Simulation summary

heterobilayer with SnS2 on top of polar CuGaP2Se6, √3×√3-on-1×1 heterostructure, rotation angle θ = 30°, misfit strain in the polar layer, which is polarized away from the SnS2 on its Cu-free side by rev-vdW-DF2 (remark: not checked against measurements) -> electrostatic potential jump across the slab, top minus bottom vacuum -0.498 V
1L InS (GaSe type) on polar 1L Ga2Se3 (α-In2Se3 type), GaSe-structured InS on the sixfold side of the polar layer, 1×1 on 1×1 cells, polar layer strained to fit, its dipole pointing away from InS by rev-vdW-DF2 (remark: not checked against measurements) -> electrostatic potential jump across the slab, top minus bottom vacuum -1.012 V
an α-In2Se3-type monolayer of Al2Se2Te (Se-Al-Se-Al-Te from the bottom), the polar form is the one with its fourfold metal below, in the reversed form with its fourfold metal above, on the polar form's lattice by DFT (PBEsol) (remark: not checked against measurements) -> electrostatic potential jump across the slab, top minus bottom vacuum 1.813 V
WSe2 monolayer supported on a polar α-In2Se3-like In2S3 monolayer, (2×2)/(√3×√3)R30° supercell, polar layer strained to match, polarization pointing away from WSe2 on its octahedral side by optB86b-vdW (remark: not checked against measurements; rough, as the gap is nearly or fully closed) -> electrostatic potential jump across the slab, top minus bottom vacuum -0.976 V
monolayer GaS on a polar monolayer of α-In2Se3-type Ga2Te3, 2×2 on √3×√3 cells, rotated by 30°, the polar layer strained to fit, the polar layer's dipole away from GaS, which lies on its sixfold side by optB86b-vdW (remark: not checked against measurements) -> electrostatic potential jump across the slab, top minus bottom vacuum -0.676 V